Simulation summary

Crystal	Space group	Functional	Result
Sc<sub>5</sub>Rh	C2/m	DFT (r2SCAN)	ρ 4.09 g/cc; signed distance to the hull of all other phases (positive above) 51 meV atom⁻¹; D(E<sub>F</sub>) 0.81 per eV per atom
Sr<sub>6</sub>CdHf(BO<sub>3</sub>)<sub>6</sub>	R-3	DFT (r2SCAN)	ρ 4.83 g/cc; signed distance to the hull of all other phases (positive above) -2 meV atom⁻¹; cohesive energy (E<sub>coh</sub>) 6.33 eV atom⁻¹
Ge<sub>5</sub>Te<sub>6</sub>	R-3m	HSE06+D3	ρ 6.72 g/cc; signed distance to the hull of all other phases (positive above) 6 meV atom⁻¹
CaAgAs	P-62m	DFT (r2SCAN)	ρ 5.79 g/cc; signed distance to the hull of all other phases (positive above) -43 meV atom⁻¹; cohesive energy (E<sub>coh</sub>) 3.51 eV atom⁻¹; D(E<sub>F</sub>) 0.00 per eV per atom
Sc<sub>4</sub>GeS<sub>2</sub>	I4/mmm	DFT (r2SCAN)	ρ 3.65 g/cc; signed distance to the hull of all other phases (positive above) 132 meV atom⁻¹; cohesive energy (E<sub>coh</sub>) 5.13 eV atom⁻¹; D(E<sub>F</sub>) 0.53 per eV per atom
KSc<sub>3</sub>Se<sub>4</sub>	R-3m	DFT (r2SCAN)	ρ 4.40 g/cc; signed distance to the hull of all other phases (positive above) 16 meV atom⁻¹; cohesive energy (E<sub>coh</sub>) 4.72 eV atom⁻¹; D(E<sub>F</sub>) 0.47 per eV per atom
Hf<sub>3</sub>Zr<sub>2</sub>Si<sub>4</sub>	P2<sub>1</sub>/c	DFT (r2SCAN)	ρ 8.52 g/cc; signed distance to the hull of all other phases (positive above) -13 meV atom⁻¹; cohesive energy (E<sub>coh</sub>) 6.38 eV atom⁻¹; D(E<sub>F</sub>) 0.49 per eV per atom
Mg<sub>3</sub>Si<sub>4</sub>O<sub>10</sub>(O<sub>2</sub>)	Cc	r²SCAN+rVV10	ρ 2.74 g/cc; signed distance to the hull of all other phases (positive above) 118 meV atom⁻¹; cohesive energy (E<sub>coh</sub>) 5.93 eV atom⁻¹
ZnSnAsP	Cc	r²SCAN+rVV10	ρ 5.10 g/cc; signed distance to the hull of all other phases (positive above) 2 meV atom⁻¹; cohesive energy (E<sub>coh</sub>) 3.19 eV atom⁻¹
orthorhombic TmCoO3	-	r²SCAN+U	ρ 9.22 g/cc; signed distance to the hull of all other phases (positive above) 1 meV atom⁻¹
LiBeN	P21/c	DFT (r2SCAN)	ρ 1.97 g/cc; signed distance to the hull of all other phases (positive above) -84 meV atom⁻¹; cohesive energy (E<sub>coh</sub>) 4.39 eV atom⁻¹
Sn2Te3	R-3m	optB86b-vdW	ρ 6.53 g/cc; signed distance to the hull of all other phases (positive above) 30 meV atom⁻¹; D(E<sub>F</sub>) 0.49 per eV per atom